When SiFI3(a) → SiFI2(a) + I(a) on the Si-terminated (111) face of CoSi2 is calculated with harmonic transition-state theory on r2SCAN+rVV10//rev-vdW-DF2 (remark: the same calculation in rev-vdW-DF2 missed its lab check on barriers), the log10 of the forward rate constant in s⁻¹ (200 °C) is 6.5, the log10 of the forward rate constant in s⁻¹ (300 °C) is 7.7, the log10 of the forward rate constant in s⁻¹ (400 °C) is 8.5, the log10 of the backward rate constant in s⁻¹ (300 °C, per site at unit coverages) is -6.8 and the log10 of the reaction probability per collision from the gas (300 °C) is -4.3.
When CH_ads + O_ads → OH_ads + C_ads on the (10-15) surface of ruthenium is calculated with harmonic transition-state theory on r2SCAN+rVV10//rev-vdW-DF2 (remark: the same calculation in rev-vdW-DF2 missed its lab check on barriers), the log10 of the forward rate constant in s⁻¹ (200 °C, per site at unit coverages) is 0.8, the log10 of the forward rate constant in s⁻¹ (300 °C, per site at unit coverages) is 2.9, the log10 of the forward rate constant in s⁻¹ (400 °C, per site at unit coverages) is 4.4 and the log10 of the backward rate constant in s⁻¹ (300 °C, per site at unit coverages) is 5.8.
When the decomposition of adsorbed SiHI to adsorbed SiI and adsorbed H on the silicon-terminated (10-11) face of hexagonal MoSi2 is calculated with harmonic transition-state theory on rev-vdW-DF2 (remark: this method missed its lab check on barriers; the surface itself rearranges; no saddle was found on the path), the log10 of the forward rate constant in s⁻¹ (200 °C) is 12.2, the log10 of the forward rate constant in s⁻¹ (300 °C) is 12.5 and the log10 of the forward rate constant in s⁻¹ (400 °C) is 12.6.
We ran harmonic transition-state theory on rev-vdW-DF2 on AlI* → Al* + I* on Cu(111) (remark: this method missed its lab check on barriers; an earlier saddle may be higher) and found that its log10 of the forward rate constant in s⁻¹ (200 °C) is 9.9, its log10 of the forward rate constant in s⁻¹ (300 °C) is 10.4, its log10 of the forward rate constant in s⁻¹ (400 °C) is 10.7, its log10 of the backward rate constant in s⁻¹ (300 °C, per site at unit coverages) is 12.1 and its log10 of the reaction probability per collision from the gas (300 °C) is 0.0.
When the reaction Mo(CH2CHCH2)Cp(CO)2* → MoCp(CO)2* + CH2CHCH2* on Mo(110) precovered with 1.7 CH2CHCH2 per nm² (simulation cell of 1.75 nm² in the surface plane) is calculated with harmonic transition-state theory on rev-vdW-DF2 (remark: this method missed its lab check on clean surfaces' barriers; an adsorbed state may be short-lived; may be too fast, as any rise to the separated fragments isn't counted), the log10 of the forward rate constant in s⁻¹ (200 °C) is 11.3, the log10 of the forward rate constant in s⁻¹ (300 °C) is 11.7 and the log10 of the forward rate constant in s⁻¹ (400 °C) is 12.1.
When I loss from SiI2N(CH3)2* to give SiIN(CH3)2* and I* on the Si-terminated (210) facet of TiSi (axis convention b < c < a) is calculated with harmonic transition-state theory on r2SCAN+rVV10//rev-vdW-DF2 (remark: the same calculation in rev-vdW-DF2 missed its lab check on barriers), the log10 of the forward rate constant in s⁻¹ (200 °C) is 11.9, the log10 of the forward rate constant in s⁻¹ (300 °C) is 11.9, the log10 of the forward rate constant in s⁻¹ (400 °C) is 12.0 and the log10 of the backward rate constant in s⁻¹ (300 °C, per site at unit coverages) is 10.7.
When TaCl5* + AlI3* -> AlClI3* + TaCl4* on Al-terminated Al3Ta (110) is calculated with harmonic transition-state theory on optB88-vdW//rev-vdW-DF2 (remark: the same calculation in rev-vdW-DF2 missed its lab check on barriers; the path may rise further; a much lower path may exist; only an estimate, as no saddle converged; further bonds break past the saddle), the log10 of the forward rate constant in s⁻¹ (200 °C, per site at unit coverages) is -0.8, the log10 of the forward rate constant in s⁻¹ (300 °C, per site at unit coverages) is 1.6 and the log10 of the forward rate constant in s⁻¹ (400 °C, per site at unit coverages) is 3.3.
We ran harmonic transition-state theory on optB88-vdW//rev-vdW-DF2 on SiF3CH3(a) → SiF2CH3(a) + F(a) on the Si-terminated (110) face of Mo3Si (remark: the same calculation in rev-vdW-DF2 missed its lab check on barriers) and found that its log10 of the forward rate constant in s⁻¹ (200 °C) is 2.2, its log10 of the forward rate constant in s⁻¹ (300 °C) is 3.9, its log10 of the forward rate constant in s⁻¹ (400 °C) is 5.1, its log10 of the backward rate constant in s⁻¹ (300 °C, per site at unit coverages) is 3.8 and its log10 of the reaction probability per collision from the gas (300 °C) is -8.4.
When the decomposition of chemisorbed or physisorbed Al(C2H5)2I to surface-bound Al(C2H5)2 and I on Al/Sc-terminated Al3Sc(111) is calculated with harmonic transition-state theory on optB88-vdW//rev-vdW-DF2 (remark: the same calculation in rev-vdW-DF2 missed its lab check on barriers; an adsorbate has partly split; no saddle, as the path falls straight to the products), the log10 of the forward rate constant in s⁻¹ (200 °C) is 11.8, the log10 of the forward rate constant in s⁻¹ (300 °C) is 11.9 and the log10 of the forward rate constant in s⁻¹ (400 °C) is 11.9.
We ran harmonic transition-state theory on r2SCAN+rVV10//rev-vdW-DF2 on the reaction Ti(N(CH3)2)2Cp(NH)* → Ti(N(CH3)2)2(Cp)* + NH* on N/Ti-terminated TiN(100) (remark: the same calculation in rev-vdW-DF2 missed its lab check on barriers; only an estimate, as no saddle converged) and found that its log10 of the forward rate constant in s⁻¹ (200 °C) is -7.1, its log10 of the forward rate constant in s⁻¹ (300 °C) is -3.7, its log10 of the forward rate constant in s⁻¹ (400 °C) is -1.3 and its log10 of the backward rate constant in s⁻¹ (300 °C, per site at unit coverages) is 3.6.
We ran harmonic transition-state theory on RPBE//rev-vdW-DF2 on the reaction H2O* + I* → HI* + OH* on W(110) and found that its log10 of the forward rate constant in s⁻¹ (200 °C, per site at unit coverages) is -1.2, its log10 of the forward rate constant in s⁻¹ (300 °C, per site at unit coverages) is 1.1, its log10 of the forward rate constant in s⁻¹ (400 °C, per site at unit coverages) is 2.7 and its log10 of the backward rate constant in s⁻¹ (300 °C, per site at unit coverages) is 11.7.
When the reaction CH2C* + O* → CHC* + OH* on Co(0001) is calculated with harmonic transition-state theory on rev-vdW-DF2 (remark: this method missed its lab check on barriers), the log10 of the forward rate constant in s⁻¹ (200 °C, per site at unit coverages) is 0.1, the log10 of the forward rate constant in s⁻¹ (300 °C, per site at unit coverages) is 2.4, the log10 of the forward rate constant in s⁻¹ (400 °C, per site at unit coverages) is 4.0 and the log10 of the backward rate constant in s⁻¹ (300 °C, per site at unit coverages) is 2.9.
We ran harmonic transition-state theory on r2SCAN+rVV10//rev-vdW-DF2 on the elementary step Hf(HN(CH3)2)(NH2)* ⟶ Hf(NH2)* + HN(CH3)2* on Hf/N-terminated HfN(100) (remark: the same calculation in rev-vdW-DF2 missed its lab check on barriers; the program warned about an electronic state; no saddle, as the path falls straight to the products) and found that its log10 of the forward rate constant in s⁻¹ (200 °C) is 4.5, its log10 of the forward rate constant in s⁻¹ (300 °C) is 5.7, its log10 of the forward rate constant in s⁻¹ (400 °C) is 6.6 and its log10 of the backward rate constant in s⁻¹ (300 °C, per site at unit coverages) is 6.7.
We ran harmonic transition-state theory on RPBE//rev-vdW-DF2 on the reaction Al(dmap)I* → Al(dmap)* + I* on Al/Ni-terminated NiAl(110) (dmap: 1-dimethylamino-2-propoxide) and found that its log10 of the forward rate constant in s⁻¹ (200 °C) is 8.1, its log10 of the forward rate constant in s⁻¹ (300 °C) is 8.9, its log10 of the forward rate constant in s⁻¹ (400 °C) is 9.5 and its log10 of the backward rate constant in s⁻¹ (300 °C, per site at unit coverages) is 8.4.
We ran harmonic transition-state theory on r2SCAN+rVV10//rev-vdW-DF2 on the reaction Mo(N(CH3)2)2(NH2)* → Mo(N(CH3)2)(NH2)* + N(CH3)2* on Mo/N-terminated β-Mo2N(001) (remark: the same calculation in rev-vdW-DF2 missed its lab check on barriers) and found that its log10 of the forward rate constant in s⁻¹ (200 °C) is 7.3, its log10 of the forward rate constant in s⁻¹ (300 °C) is 7.9, its log10 of the forward rate constant in s⁻¹ (400 °C) is 8.4 and its log10 of the backward rate constant in s⁻¹ (300 °C, per site at unit coverages) is 7.4.
When the decomposition of chemisorbed or physisorbed SiF2I2 to surface-bound SiF2I and I on Ni/Si-terminated NiSi(111) is calculated with harmonic transition-state theory on rev-vdW-DF2 (remark: this method missed its lab check on barriers), the log10 of the forward rate constant in s⁻¹ (200 °C) is 11.1, the log10 of the forward rate constant in s⁻¹ (300 °C) is 11.5, the log10 of the forward rate constant in s⁻¹ (400 °C) is 11.7, the log10 of the backward rate constant in s⁻¹ (300 °C, per site at unit coverages) is -3.5 and the log10 of the reaction probability per collision from the gas (300 °C) is -1.0.
When the reaction between adsorbed Al(CH3CH(CH2)CH3)2 and adsorbed RuCl4 yielding Al(CH3CH(CH2)CH3)2Cl and RuCl3 adsorbates on aluminum-terminated RuAl(100) is calculated with harmonic transition-state theory on optB88-vdW//rev-vdW-DF2 (remark: the same calculation in rev-vdW-DF2 missed its lab check on barriers; the barrier may be too low, as DFT didn't follow the whole path), the log10 of the forward rate constant in s⁻¹ (200 °C, per site at unit coverages) is 11.0, the log10 of the forward rate constant in s⁻¹ (300 °C, per site at unit coverages) is 11.2 and the log10 of the forward rate constant in s⁻¹ (400 °C, per site at unit coverages) is 11.4.
When surface decomposition of WO2F2* to WOF2* + O* on the Si termination of tetragonal-phase WSi2(112) is calculated with harmonic transition-state theory on r2SCAN+rVV10//rev-vdW-DF2 (remark: the same calculation in rev-vdW-DF2 missed its lab check on barriers), the log10 of the forward rate constant in s⁻¹ (200 °C) is -1.3, the log10 of the forward rate constant in s⁻¹ (300 °C) is 1.1, the log10 of the forward rate constant in s⁻¹ (400 °C) is 2.8 and the log10 of the reaction probability per collision from the gas (300 °C) is 0.0.
When the reaction CH3CHOH* → CH3CHO* + H* on Ir(111) is calculated with harmonic transition-state theory on optB88-vdW//rev-vdW-DF2 (remark: the same calculation in rev-vdW-DF2 missed its lab check on barriers), the log10 of the forward rate constant in s⁻¹ (200 °C) is 7.1, the log10 of the forward rate constant in s⁻¹ (300 °C) is 8.1, the log10 of the forward rate constant in s⁻¹ (400 °C) is 8.8 and the log10 of the backward rate constant in s⁻¹ (300 °C, per site at unit coverages) is 7.0.
When H loss from CH2N* to give HCN* and H* on the Si-terminated (210) facet of HfSi (axis convention b < c < a) is calculated with harmonic transition-state theory on optB88-vdW//rev-vdW-DF2 (remark: the same calculation in rev-vdW-DF2 missed its lab check on barriers), the log10 of the forward rate constant in s⁻¹ (200 °C) is 2.0, the log10 of the forward rate constant in s⁻¹ (300 °C) is 4.0, the log10 of the forward rate constant in s⁻¹ (400 °C) is 5.4 and the log10 of the backward rate constant in s⁻¹ (300 °C, per site at unit coverages) is 9.2.
We ran harmonic transition-state theory on RPBE//rev-vdW-DF2 on the reaction Al(CH3CH(CH2)CH3)2(Cp)* → Al(CH3CH(CH2)CH3)(Cp)* + CH3CH(CH2)CH3* on Al/Rh-terminated RhAl(110) and found that its log10 of the forward rate constant in s⁻¹ (200 °C) is 8.1, its log10 of the forward rate constant in s⁻¹ (300 °C) is 8.8, its log10 of the forward rate constant in s⁻¹ (400 °C) is 9.3, its log10 of the backward rate constant in s⁻¹ (300 °C, per site at unit coverages) is 5.0 and its log10 of the reaction probability per collision from the gas (300 °C) is -10.5.
When cyclo[CH(SiI3)CHCHCHCH]* → cyclo[CH(SiI2)CHCHCHCH]* + I* on the Si-terminated (111) surface of NiSi2 is calculated with harmonic transition-state theory on RPBE//rev-vdW-DF2, the log10 of the forward rate constant in s⁻¹ (200 °C) is 3.3, the log10 of the forward rate constant in s⁻¹ (300 °C) is 5.0, the log10 of the forward rate constant in s⁻¹ (400 °C) is 6.2, the log10 of the backward rate constant in s⁻¹ (300 °C, per site at unit coverages) is -1.5 and the log10 of the reaction probability per collision from the gas (300 °C) is -14.3.
We ran harmonic transition-state theory on rev-vdW-DF2 on CH3C(O)2CHC(CH3)O(a) → CH3C(CH)O(a) + CH3C(O)O(a) on the nickel (111) surface (remark: this method missed its lab check on barriers) and found that its log10 of the forward rate constant in s⁻¹ (200 °C) is 11.2, its log10 of the forward rate constant in s⁻¹ (300 °C) is 11.6, its log10 of the forward rate constant in s⁻¹ (400 °C) is 11.9 and its log10 of the backward rate constant in s⁻¹ (300 °C, per site at unit coverages) is -1.5.
We ran harmonic transition-state theory on optB88-vdW//rev-vdW-DF2 on the reaction I2* → 2 I* on Al-terminated γ-TiAl(110) (remark: the same calculation in rev-vdW-DF2 missed its lab check on barriers; the saddle is mainly another motion than the bond's breaking) and found that its log10 of the forward rate constant in s⁻¹ (200 °C) is 10.8, its log10 of the forward rate constant in s⁻¹ (300 °C) is 11.0, its log10 of the forward rate constant in s⁻¹ (400 °C) is 11.2, its log10 of the backward rate constant in s⁻¹ (300 °C, per site at unit coverages) is -3.6 and its log10 of the reaction probability per collision from the gas (300 °C) is 0.0.
When TaCl5* + SiCl3* -> TaCl4* + SiCl4* on Si-terminated TaSi2 (10-12) is calculated with harmonic transition-state theory on r2SCAN+rVV10//rev-vdW-DF2 (remark: the same calculation in rev-vdW-DF2 missed its lab check on barriers; the surface itself rearranges; the barrier may be far too high, as the path may not begin at the reactant's lowest pose; further bonds break past the saddle), the log10 of the forward rate constant in s⁻¹ (200 °C, per site at unit coverages) is -5.1, the log10 of the forward rate constant in s⁻¹ (300 °C, per site at unit coverages) is -2.1, the log10 of the forward rate constant in s⁻¹ (400 °C, per site at unit coverages) is 0.0 and the log10 of the backward rate constant in s⁻¹ (300 °C, per site at unit coverages) is 1.9.
When the elementary step HCHO* → CH2* + O* on the Si-terminated (011) surface of PtSi (axes b < a < c) is calculated with harmonic transition-state theory on RPBE//rev-vdW-DF2, the log10 of the forward rate constant in s⁻¹ (200 °C) is 2.9, the log10 of the forward rate constant in s⁻¹ (300 °C) is 4.8, the log10 of the forward rate constant in s⁻¹ (400 °C) is 6.2 and the log10 of the reaction probability per collision from the gas (300 °C) is -0.3.
We ran harmonic transition-state theory on RPBE//rev-vdW-DF2 on H loss from SiH3Br* to give SiH2Br* and H* on Si-terminated C49-TiSi2(021) (a axis shortest, b axis longest) (remark: the saddle has no imaginary mode on a rigid slab; the reactant is unbound in this method, so this means little) and found that its log10 of the forward rate constant in s⁻¹ (200 °C) is 11.6, its log10 of the forward rate constant in s⁻¹ (300 °C) is 11.7 and its log10 of the forward rate constant in s⁻¹ (400 °C) is 11.8.
When CHCHCHCHC(ads) → CHCHCH(ads) + CHC(ads) on mixed-terminated (Al/Ir) IrAl(110) is calculated with harmonic transition-state theory on RPBE//rev-vdW-DF2, the log10 of the forward rate constant in s⁻¹ (200 °C) is 5.3, the log10 of the forward rate constant in s⁻¹ (300 °C) is 6.8, the log10 of the forward rate constant in s⁻¹ (400 °C) is 7.9 and the log10 of the backward rate constant in s⁻¹ (300 °C, per site at unit coverages) is 3.2.
When the reaction Rh(C2H4)2(acac)* → Rh(CH3C(O)CHC(CH2)O)(C2H4)2* + H* on Rh(111) (acac: acetylacetonate) is calculated with harmonic transition-state theory on RPBE//rev-vdW-DF2 (remark: it probably has a faster way to split; the reactant is unbound in this method, so this means little), the log10 of the forward rate constant in s⁻¹ (200 °C) is 8.3, the log10 of the forward rate constant in s⁻¹ (300 °C) is 9.1 and the log10 of the forward rate constant in s⁻¹ (400 °C) is 9.7.
When CHCHCHCHC(a) → CHCCHCHC(a) + H(a) on the Al-terminated (001) face of θ-CuAl2 is calculated with harmonic transition-state theory on RPBE//rev-vdW-DF2, the log10 of the forward rate constant in s⁻¹ (200 °C) is 7.3, the log10 of the forward rate constant in s⁻¹ (300 °C) is 8.4, the log10 of the forward rate constant in s⁻¹ (400 °C) is 9.1 and the log10 of the backward rate constant in s⁻¹ (300 °C, per site at unit coverages) is 5.4.
We ran harmonic transition-state theory on rev-vdW-DF2 on SiCl3CH3(a) → SiCl2CH3(a) + Cl(a) on the Si-terminated (10-12) face of NbSi2 (remark: this method missed its lab check on barriers) and found that its log10 of the forward rate constant in s⁻¹ (200 °C) is 6.6, its log10 of the forward rate constant in s⁻¹ (300 °C) is 7.5, its log10 of the forward rate constant in s⁻¹ (400 °C) is 8.2, its log10 of the backward rate constant in s⁻¹ (300 °C, per site at unit coverages) is -0.1 and its log10 of the reaction probability per collision from the gas (300 °C) is -5.2.
We ran harmonic transition-state theory on rev-vdW-DF2 on the decomposition of chemisorbed or physisorbed SiHF3 to surface-bound SiF3 and H on Co/Si-terminated CoSi(100) (remark: this method missed its lab check on barriers) and found that its log10 of the forward rate constant in s⁻¹ (200 °C) is 11.7, its log10 of the forward rate constant in s⁻¹ (300 °C) is 12.0, its log10 of the forward rate constant in s⁻¹ (400 °C) is 12.2, its log10 of the backward rate constant in s⁻¹ (300 °C, per site at unit coverages) is 11.5 and its log10 of the reaction probability per collision from the gas (300 °C) is 0.0.